First-principles data

silicon dangling bond backed by one atom each of germanium, oxygen and silicon with added hydrogen close to where HfO₂/SiO₂ meets Si₀.₅Ge₀.₅(001) strained to silicon, 0.6 Å into the Si0.5Ge0.5 from interface 1, the upper (001) face of Si0.5Ge0.5 against SiO2 / HSE06 (remark: one site in one model; a lower structure may be missing; includes a wider rearrangement of the stack; this method missed its lab check) / binding energy (positive if bound) relative to interstitial H 6.7 Å into the Si0.5Ge0.5 (Fermi level at the VBM of Si0.5Ge0.5): 2.47 eV